* Ag5Sn (R32): DFT (LDA) (remark: without LO-TO splitting) top optical phonon 186 cm-1